Simulation summary

KTaO3 perovskite, (111) thin film under +2% biaxial strain, SG Cm, pseudocubic a ≤ b ≤ c by DFT-PBEsol (remark: not checked against measurements; functionals disagree on how polar it is) → polar displacement parallel to a averaged over tantalum sites 0.044 Å, b component of the average Ta polar displacement 0.044 Å, average polar displacement of Ta along c 0.063 Å